Calculations on a surface Mo atom (bonded to 10 Mo, and to F of the adsorbate; level with the adsorbate-free surface's top heavy atom; one of 5 alike) beside the adsorbed product of the step WF6 → WF5* + F* on clean Mo(110) (adsorbate coverage of 0.89 per nm²) with r2SCAN+rVV10 (remark: the product may have lower forms) yield a shortest Mo–Mo bond length of 2.65 Å, a largest bonded Mo–Mo distance of 3.13 Å and a bond length between surface Mo and adsorbate F of 2.28 Å.